Simulation summary

crystal; space group; system; functional; remark; result
thortveitite-type Sc2Ge2O7; C2/m; Fe on Sc's site; r2SCAN with HSE06 band edges; "further charges may be stable; The perfect crystal gains by a distortion that a defect or a carrier set off in another calculation, so it is probably unstable at 0 K, and these numbers are for the undistorted form"; "no. of unpaired e⁻ (charge +3) 2; no. of unpaired e⁻ (charge +2) 3; no. of unpaired e⁻ (charge +1) 4; no. of unpaired e⁻ (charge 0) 5; no. of unpaired e⁻ (charge -1) 4; no. of unpaired e⁻ (charge -3) 0.00"
La₄O₁₂Zr₃; #1; Ni dopant on a Zr site (Ni(Zr)), position 1a, x/a = 0.84, y/b = 0.7, z/c = 0.46; r2SCAN with HSE06 band edges; -; "no. of unpaired e⁻ (charge -3) 1; no. of unpaired e⁻ (charge -4) 0.00"
Cs₂GeCl₆ (caesium hexachlorogermanate); #225; S dopant on a Cl site (S(Cl)); r2SCAN+rVV10 with HSE06 band edges; -; "no. of unpaired e⁻ (charge +3) 0.00; no. of unpaired e⁻ (charge +1) 0.00; no. of unpaired e⁻ (charge 0) 1; no. of unpaired e⁻ (charge -1) 0.00"
Cd₂O₃Zn; #44; Cr dopant on a Zn site (Cr(Zn)); r2SCAN with HSE06 band edges; "further charges may be stable; Its formation energy is below zero at every Fermi level, so either the crystal takes up this defect in bulk, or a competing phase that would limit it isn't listed"; "no. of unpaired e⁻ (charge +3) 1; no. of unpaired e⁻ (charge +2) 2"